HSE06 hybrid DFT gives interstitial H in hexagonal La2O3 (P-3m1) (charge 0, spin 1/2, about D3d symmetry, nucleus: La with 7 O at 2.37 to 2.74 Å and 1 H at 2.74 Å, 2.74 Å from the atom with the most spin, mean of 6 alike) (remark: this charge is never the stable one) a spin density integrated over the atom's Voronoi cell of -0.004 electrons and a N_d↑ − N_d↓ in the atom's PAW sphere of -0.004 electrons.
r2SCAN+rVV10 gives a surface Si atom (bonded to H and 2 Si, and to S of the adsorbate; 0.1 Å above the adsorbate-free surface's top heavy atom) beside reacted SO2 (inserted into a surface Si-Si bond) on H/Si(100)-(2×1) (1 ML, one H per dimer atom) (surface coverage 0.85 nm⁻²) (remark: other products may be lower) a bond length d(Si-H) of 1.49 angstrom, a minimum bond distance r_min(Si–Si) of 2.34 angstrom, a Si-Si bond length (max) of 2.35 angstrom and a d(Si–S_ads) of 2.29 angstrom.
PBEsol + Boltzmann transport with a constant mean free path predicts that filled skutterudite LaOs₄P₁₂ (Im3̄) (r2SCAN-relaxed structure) (remark: the same calculation in r2SCAN missed its lab check) has a 295 K Hall concentration (unsigned, from the mean Hall coefficient) of 0.687 ×10²² cm⁻³ and a μ_H/λ at 295 K (mean free path λ in nm) of 2.09 cm² V⁻¹ s⁻¹.
r2SCAN+rVV10 predicts that HfCl4 adsorbed on a full inhibitor layer of acetylacetone (enol) (bound by Hacac → C5H7O2* + ½ H2; 2.4 per nm²) on bare Pt(111) surface (slab cell with a surface area of 1.67 nm²) (remark: not checked against measurements) has a molecular E_ads, negative for exothermic adsorption of -1.20 eV.
DFT (PBEsol) predicts that the band of the Zn-O stretch of OH2 bonded to Zn (mixed with the skeletal bend at Zn bonded to four O; 4 modes per cell) on hydroxylated (101̄0) surface of wurtzite ZnO (3.0 terminal OH/nm², 3.0 bridging OH/nm², 3.0 H₂O/nm²) (A_cell = 1.3 nm²) has a mean bond length ⟨r⟩ of the stretching bonds of 2.009 angstrom.
B3LYP-D4/C-PCM with no outer waters predicts that aqueous [Ga(H2NSO3)(H2O)5]²⁺ (octahedral, singlet, ligand bound by 1 sulfuryl O; ligand, in any protonation state: sulfamate) has an O–H bond length of the H with the most positive partial charge of 0.974 angstrom, a vibrational zero-point energy of 445.4 kJ/mol and a Ga coordination number of 6.
TASK on r2SCAN geometries predicts that cubic In₂O₃ (Ia-3) doped with 1.9×10²¹ cm⁻³ W (6.25% of the In sites) (charge-neutral periodic doping, site bonded to 6 oxygen atoms, cell fixed to the undoped r2SCAN lattice, dopant site symmetry 2, no spin-orbit interaction) (remark: not checked against measurements; another form is close in energy, and other methods may prefer it) has a mean energy of the minority-spin W d level in the conduction band (above the valence band edge) of 5.96 eV, a bottom of the minority-spin W d level in the conduction band (above the valence band edge) of 5.27 eV, a top of the minority-spin W d level in the conduction band (above the valence band edge) of 6.68 eV, a degree of filling of the minority-spin tungsten d impurity level lying in the conduction band of 0.0 % and a share on W of the minority-spin W d level in the conduction band of 55 %.
HSE06 on r2SCAN geometries gives an O atom (bonded to 2 In and 1 Zn; 3.36 Å from the defect) at an O vacancy (charge +2; the missing O was bonded to 2 In and 1 Ga; nearest metals Ga at 2.4 Å, In at 2.5 Å, In at 2.5 Å, Ga at 3.0 Å and Zn at 3.1 Å) in amorphous InGaZnO₄ (a-InGaZnO₄) (remark: such values missed their lab check; a learned potential made the glass) a ¹⁷O quadrupole coupling constant (C_Q) of 6.22 MHz.
r2SCAN+rVV10 predicts that the ligand transfer F* + SiHCl(CH3)2 → Cl* + SiHF(CH3)2, which hands Cl to a top Zr atom (originally bonded to 6 F) on β-ZrF₄ (1̄11) facet (A = 1.80 nm² per surface cell) has a zero-point vibrational energy correction to the barrier from the adsorbed state of 0.00 eV, a zero-point correction to the apparent activation barrier, measured from the separated reactants of 0.03 eV, a ΔZPE_ads (before reaction) of 0.03 eV and a difference in zero-point vibrational energy between the separated products and the separated reactants of 0.00 eV.
HSE06-D3(BJ)//r2SCAN+rVV10 predicts that the etch step (*N)2(*NH)SiF + H2O(g) + H2O(g) → (*N)2SiF(OH)···*NH2 + H2O(g) (H2O adding across the Si-N back bond (to *NH), with a second H2O as the proton's relay) on (0001) surface of β-Si₃N₄ with 6.0 NH₂ nm⁻² and 6.0 NH nm⁻² (A = 1.50 nm² per surface cell) (remark: r2SCAN+rVV10 missed its lab check on barriers; a lower path may exist) has an activation barrier relative to the adsorbed state of 1.83 eV, a transition state energy with respect to the separated reactants of 0.91 eV and a reverse barrier from the adsorbed products of 0.70 eV.
RPBE//rev-vdW-DF2 gives CH2CHCC adsorbed on Si-terminated PtSi(011) (axes b < a < c) (remark: the same calculation in rev-vdW-DF2 missed its lab check; the surface itself rearranges) a ΔE_form (ref. CH₄(g) and H₂(g)) of 6.46 eV.
r2SCAN-D4/SMD//B3LYP-D4 with no outer waters gives the aqueous equilibrium [B(OH)4]⁻ + C4H6O6 ⇌ [B(C4H4O6)(OH)2]⁻ + 2 H2O (ligand, in any protonation state: L-tartrate) (remark: not checked against measurements, and ωB97M-V/SMD's mean absolute error on binding constants is 8.1 log units) a log_10 K (25 °C) of 11.0.
HSE06 (partly with r2SCAN force constants) + T-matrix and Boltzmann transport predicts that oxygen substituting for nitrogen (O_N) in AlN (+1 charge state, 1 × 10²⁰ defects per cm³, at 300 K within the relaxation time approximation, excluding scattering by free carriers) (remark: the same calculation in r2SCAN missed its lab check on dopants that give free carriers; the defect's scattering is probably a little low) has a 50% accumulation frequency of the lattice thermal conductivity of 4.7 THz and a phonon MFP Λ at κ_cum/κ_L = 50% of 360 nm.
harmonic transition-state theory on r2SCAN+rVV10//rev-vdW-DF2 gives dissociation of adsorbed cyclo[C(O)CCHCH₂CCHCHCH₂] into cyclo[C(O)CCHCHCCHCHCH₂]* and H* on Rh(211) (remark: the same calculation in rev-vdW-DF2 missed its lab check on barriers; the slab's lower magnetic state isn't used) a log10 k_f(200 °C) in s⁻¹ of 8.3, a log10 k_f(300 °C) in s⁻¹ of 9.1, a log10 k_f(400 °C) in s⁻¹ of 9.6 and a log10(k_rev/s⁻¹) at 300 °C, per site at unit coverages of 4.3.
HSE06+rVV10 on r2SCAN+rVV10 geometries predicts that single Li atom on freestanding 1H-phase WS₂ monolayer with both S atoms removed from each of two neighbouring columns (remark: not checked against measurements; the top is a crossing of two electronic states) has an E_b for penetration through the sheet, from the landing site of 3.12 eV.
HSE06 on r2SCAN geometries predicts that an O atom (neighbours Ga at 1.87 Å (which has 5 O), Ga at 1.92 Å (5 O), Zn at 1.93 Å (3 O); 1.81 Å from the defect) at an O vacancy holding one H (charge 0; as H on metal; the missing O was bonded to 2 Ga and 1 Zn; nearest metals Ga at 1.9 Å, Ga at 2.0 Å, Zn at 2.1 Å, Ga at 2.6 Å and Zn at 3.1 Å) in amorphous gallium zinc oxide with an atomic Ga:Zn ratio of 2:1 (remark: a learned potential made the glass; this form is never the stable one in HSE06) has an integrated s spin density within the atom's PAW sphere of 0.009 electrons and an atomic p spin population (PAW sphere) of 0.084 electrons.
one-shot HSE06 on r2SCAN+rVV10 orbitals and geometries predicts that a vacuum-separated ZrO₂ (110) slab containing 8 cation layers and constructed from the monoclinic structure (space group P21/c) (H₂O coverage of 1 per 39 Å² on each side) (remark: not checked against measurements) has an energy with respect to the bulk monoclinic (P21/c) phase and isolated H₂O at 0 K of 204.3 meV per cation.
PBE0-D3(BJ) predicts that gaseous CHF3 has a μ_D of 1.58 D, an energy of the highest occupied molecular orbital (HOMO) of -11.39 eV, a computed HOMO-LUMO gap of 11.34 eV, a zero-point vibrational energy (ZPVE) of 66.6 kJ/mol and a standard entropy S° at 298 K of 260 J/(mol K).
r2SCAN+rVV10 predicts that a coherent epitaxial Co film on Mo(100) (θ = 3 ML) (remark: the slab's magnetism may be an artefact) has a work function Φ of 4.43 eV, a d_min(first layer–Mo_sub) of 2.63 angstrom, a mean Bader charge per first-layer atom of -0.16 e, an absolute Hirshfeld spin moment per atom of the top layer of 2.27 μB and a d-band centre of the outermost atomic layer, referenced to the Fermi energy of -2.18 eV.
RPBE//rev-vdW-DF2 predicts that CH₃CH(ads) → CH₃C(ads) + H(ads) on Ni-terminated δ-Ni₂Si(100) (axes b < a < c) (remark: not checked against measurements) has a ΔE_rxn (species adsorbed separately) of 0.41 eV.
PBEsol on r2SCAN+rVV10 geometries predicts that a free-standing (001) slab of polar orthorhombic (Pca21) HfO₂ with 6 cation layers (c-axis polarization, 26 Å² cell, 2 H₂O added to each surface, 1 H⁺ relocated from the positively poled to the negatively poled surface) (remark: not checked against measurements; rough, as the bare film leaves this phase) has a total adsorption energy E_ads of H₂O per cell, referenced to the clean film (negative = exothermic) of -5.858 eV.
r2SCAN ΔSCF on r2SCAN+rVV10 geometries predicts that a C atom (in C5H5; bonded to H and 2 C, and to Ru of the surface; one of 4 alike) of the adsorbed product of the step RuCp2 → Ru(C5H5)* + C5H5* on pristine Ru(0001) (surface coverage 0.99 nm⁻²) (remark: not checked against measurements; the product may have lower forms) has a binding-energy shift ΔE_B of the C 1s level from that of C bound to H, 2 C and Ru in gaseous Cp2Ru after addition of the adsorbate-free surface's work function φ of -1.04 eV, an initial-state part of the C 1s shift (relative to C bonded to H, 2 C and Ru in gaseous RuCp2, after adding the adsorbate-free surface's work function) of 1.46 eV and a final-state (screening) part of the C 1s shift (relative to C bonded to H, 2 C and Ru in gaseous RuCp2, after adding the adsorbate-free surface's work function) of -2.50 eV.
one-shot HSE06 on r2SCAN+rVV10 orbitals and geometries predicts that a free-standing (001) slab of polar orthorhombic (Pca21) Hf₀.₅Zr₀.₅O₂ with 4 cation layers (polar axis along c, alternating Hf and Zr planes, clean surfaces labeled by the as-cut polarization) (remark: not checked against measurements; the film left that phase as it relaxed, and what it became depends on the search; the k-mesh can miss a band edge) has an ionization potential (IP) on the positive-polarization side of 8.11 eV, an E_vac − E_VBM at the negative polar surface of 8.11 eV, an electron affinity χ of the positively poled surface of 2.77 eV, an E_ea (negatively polarised face) of 2.77 eV and a computed electronic band gap (counting any surface states) of 5.34 eV.
r2SCAN meta-GGA gives an O atom (bonded to 2 In and 1 Ga; 3.80 Å from the defect) at interstitial H (charge -1; as a hydroxyl; nearest metals Zn at 2.3 Å, Ga at 2.4 Å, Ga at 2.4 Å, In at 2.8 Å and In at 2.9 Å) in amorphous In-Ga-Zn oxide (In:Ga:Zn = 2:2:1) (remark: not checked against measurements; a learned potential made the glass; it may ionize in a larger cell; metals trap two of the electrons, and in HSE06 such forms are almost never as stable as charge +1; without the cell's charged background, about 0.2 eV higher per unit of positive charge; with the core hole its sign may differ) an initial-state contribution to the O 1s binding energy shift from the average over O atoms in the defect-free film of -0.25 eV and an initial-state oxygen 1s core-electron binding energy minus that of the same atom without the defect of -0.01 eV.